VW4S8Cl2 [P3m1] was studied in r²SCAN+rVV10, where its magnetic moment per atom equals 0.00 Bohr magnetons per atom.
KLi2BSe3 [P2_1/m] was studied in DFT (PBE), where its magnetic moment per atom equals 0.00 Bohr magnetons per atom.
ScNiSn [P-62m] was studied in DFT (r2SCAN), where its magnetic moment per atom equals 0.00 Bohr magnetons per atom.
Within r²SCAN+U, CdMn3O6 [R3] (remark: the magnetic order is undecided) is found to have a magnetic moment per atom of 1.10 Bohr magnetons per atom.
Within DFT (r2SCAN), pyrochlore Y2Ti2O7 is found to have a magnetic moment per atom of 0.00 Bohr magnetons per atom.
Li3Ni2Si3 [Pn-3m] was studied in DFT (PBE), where its magnetic moment per atom equals 0.00 Bohr magnetons per atom.
Within DFT (r2SCAN), ScMgAl2 [Fm-3m] is found to have a magnetic moment per atom of 0.00 Bohr magnetons per atom.
K2MgC4 [Pn-3m] was studied in DFT (r2SCAN), where its magnetic moment per atom equals 0.00 Bohr magnetons per atom.
Within r²SCAN+rVV10, RbSb [P2_1/c] is found to have a magnetic moment per atom of 0.00 Bohr magnetons per atom.
AuInTe2 [Ibam] was studied in r²SCAN+rVV10, where its magnetic moment per atom equals 0.00 Bohr magnetons per atom.
Na4MnOF4 [P4/nmm] was studied in r²SCAN+U, where its magnetic moment per atom equals 0.00 Bohr magnetons per atom.
rocksalt VN [Fm-3m] was studied in DFT (PBE), where its magnetic moment per atom equals 0.00 Bohr magnetons per atom.
Sr3(CN2)NCl [P3m1] was studied in DFT (r2SCAN), where its magnetic moment per atom equals 0.00 Bohr magnetons per atom.
Within PBE+U, KNi2F6 [Fm-3m] is found to have a magnetic moment per atom of 0.33 Bohr magnetons per atom.
Within DFT (r2SCAN), Ag5Hg2Cl9 [C2/m] is found to have a magnetic moment per atom of 0.00 Bohr magnetons per atom.
CaAlB3 [Pnma] was studied in DFT (PBE), where its magnetic moment per atom equals 0.00 Bohr magnetons per atom.
GdZn3 [Pnma] was studied in DFT (PBE), where its magnetic moment per atom equals 1.82 Bohr magnetons per atom.
Na2WTcO6 [P2/c] was studied in r²SCAN+U, where its magnetic moment per atom equals 0.00 Bohr magnetons per atom.
Within DFT (r2SCAN), BeBCN3 [Cmc2_1] is found to have a magnetic moment per atom of 0.00 Bohr magnetons per atom.
Within DFT (PBE), K2BeH4 [P-3m1] is found to have a magnetic moment per atom of 0.00 Bohr magnetons per atom.
CsKF2 [Fd-3m] was studied in r²SCAN+rVV10, where its magnetic moment per atom equals 0.00 Bohr magnetons per atom.
Ac2Ti3O9 [P4/mmm] was studied in DFT (r2SCAN), where its magnetic moment per atom equals 0.00 Bohr magnetons per atom.
NiPI7 [P6_3] was studied in DFT (r2SCAN), where its magnetic moment per atom equals 0.22 Bohr magnetons per atom.
Within DFT (r2SCAN), Co2As [Amm2] is found to have a magnetic moment per atom of 0.00 Bohr magnetons per atom.